Computed values

With one-shot HSE06 on r²SCAN+rVV10 orbitals and geometries, we obtain for a substrate-free HfO2 film with a thickness of 6 cation layers, cut parallel to the (001) plane of the polar Pca21 crystal (polar axis along c, 1 × (O → 2 F) per face per 26 Å² cell, face polarity as cut) (remark: not checked against measurements; the film left that phase as it relaxed, and what it became depends on the search; the k-mesh can miss a band edge) an ionization potential (IP) on the positive-polarization side of 8.53 eV, an ionization energy of the negative polar surface of 8.67 eV, a depth of the conduction band minimum below the vacuum level of the positive polar face of 2.91 eV, an E_ea (negatively polarised face) of 3.05 eV and a computed bandgap energy (counting any surface states) of 5.62 eV.
With one-shot HSE06 on r²SCAN+rVV10 orbitals and geometries, we obtain for a free-standing (101) film of 5 cation layers cut from tetragonal (P42/nmc) ZrO2 (indexed on a 3.6 × 3.6 × 5.2 Å cell, at +3% biaxial strain, bare) (remark: not checked against measurements; it may have no barrier to the lower form; only metastable; the k-mesh can miss a band edge) a VBM depth below the mean vacuum level of the two faces of 7.67 eV, an electron affinity χ (two-surface average) of 2.19 eV and a computed bandgap energy (counting any surface states) of 5.47 eV.
Calculations on a free-standing (111) film of 5 cation layers cut from non-polar orthorhombic (Pbcn) Hf0.5Zr0.5O2 (indexed on a 4.9 × 5.7 × 5.2 Å cell, Hf and Zr in alternate planes, with 2 H2O taken up on each face per 48 Å² cell) with r²SCAN+rVV10 (remark: not checked against measurements; sensitive to the arrangement of H; the k-mesh can miss a band edge) yield an E_vac − E_VBM at the surface with the higher E_vac of 7.63 eV, an E_vac − E_VBM at the surface with the lower E_vac of 7.45 eV, an electron affinity referenced to the higher of the slab's two vacuum levels of 2.66 eV, an electron affinity χ at the face with the lower vacuum level of 2.49 eV and a computed bandgap energy (counting any surface states) of 4.96 eV.